Calculated properties

1. hydrogen interstitial (H_i) in amorphous In-Ga oxide with In:Ga = 1:5, structure 2, 180 atoms per cell, E_F = E_C, μ = ½E(H2): DD-PBE0 (remark: a learned potential made the glass; not checked against measurements) lowest defect formation energy over all sites, charge state +1 0.04 eV, ΔE_f(q = -1) at the lowest-energy site, with q = -1 limited to the hydride -0.11 eV
2. H interstitial in amorphous InGaZnO4, structure 7, 168 atoms per cell, E_F = E_C, μ = ½E(H2): HSE06 (remark: a learned potential made the glass; not checked against measurements) lowest defect formation energy over all sites, charge state +1 -1.03 eV, ΔE_f(q = -1) at the lowest-energy site, with q = -1 limited to the hydride 0.67 eV
3. an O vacancy in amorphous Ga-Zn oxide (Ga:Zn = 1:5), 150-atom sample no. 7, Fermi level at the conduction band minimum, against ½O2: HSE06 (remark: a learned potential made the glass; not checked against measurements; corrected for the glass's own relaxation) lowest defect formation energy over all sites, charge state +2 2.47 eV
4. interstitial H in amorphous In-Ga-Zn-O with an In:Ga:Zn atomic ratio of 2:1:3, structure 1, 162 atoms per cell, E_F = E_C, μ = ½E(H2): HISS (remark: a learned potential made the glass; not checked against measurements; includes a lasting rearrangement of the glass) formation energy of a hydroxyl with two nearby trapped electrons at the most stable site in charge state -1 0.09 eV
5. hydrogen interstitial (H_i) in amorphous Ga-Zn oxide with Ga:Zn = 1:1, structure 3, 162 atoms per cell, E_F = E_C, μ = ½E(H2): r²SCAN (remark: a learned potential made the glass; not checked against measurements) lowest defect formation energy over all sites, charge state +1 -0.75 eV, ΔE_f(q = -1) at the lowest-energy site, with q = -1 limited to the hydride -0.15 eV
6. interstitial H in amorphous In-Ga-Zn-O with an In:Ga:Zn atomic ratio of 4:2:3, structure 3, 168 atoms per cell, E_F = E_C, μ = ½E(H2): DD-PBE0 (remark: a learned potential made the glass; not checked against measurements; includes a lasting rearrangement of the glass) formation energy of a hydroxyl with two nearby trapped electrons at the most stable site in charge state -1 -1.05 eV
7. interstitial H in amorphous In-Zn oxide (In:Zn = 5:1), 174-atom sample no. 3, Fermi level at the conduction band minimum, against ½H2: HSE06 (relaxed in HSE06) (remark: a learned potential made the glass; not checked against measurements; includes a lasting rearrangement of the glass) formation energy of a hydroxyl with two nearby trapped electrons at the most stable site in charge state -1 -0.77 eV
8. an O vacancy in amorphous In-Ga-Zn oxide (In:Ga:Zn = 1:4:1), 174-atom sample no. 1, Fermi level at the conduction band minimum, against ½O2: HISS (remark: a learned potential made the glass; not checked against measurements; corrected for the glass's own relaxation) lowest defect formation energy over all sites, charge state 0 3.01 eV